Simulation summary

cubic TcIn₂₆P₂₆Se(110) surface [F4̄3m]
functional: r²SCAN+rVV10
work function Φ: 4.24 eV